crystal; space group; case; theory; remark; result
trigonal ordered Ga₀.₅Al₀.₅N; P3m1; -; MACE-MPA-0 (machine-learned potential); -; atomic volume 11.2 Å3/atom
TaNb2MoCo8; R3m; -; DFT (PBEsol); doubtful; magnetization M 0.05 μ_B/atom
tetragonal CrCoAs; P4/nmm; -; DFT (PBE); -; "density of electronic states g(E) within roughly 0.2 eV on either side of the Fermi level 0.923 states/eV per atom; spin polarization ratio near the Fermi energy 65.58 %; maximum local spin moment 2.493 μB"
tetragonal ordered Ge₀.₇₅Si₀.₂₅; P-4m2; under uniaxial strain of -0.75% in the [100] direction; Tersoff (force field); -; softest optical mode frequency at q = 0 (negative if unstable) 169.6 cm-1
tetragonal strontium hafnate; P4/mbm; -; PET-OMAD-S (machine-learned potential); -; softest optical mode frequency at q = 0 (negative if unstable) 35.33 cm-1
B20 cobalt monosilicide; -; biaxially strained by -1.5% in the (001) plane; DFT (PBE); -; atomic volume 10.7 Å3/atom
TiNb2MoN4; P3m1; -; DFT (PBEsol); -; atomic volume 10.2 Å3/atom
GeWSe4; P2/m; -; rev-vdW-DF2; -; average nearest-neighbor distance at the 6-coordinate Ge site 2.652 angstrom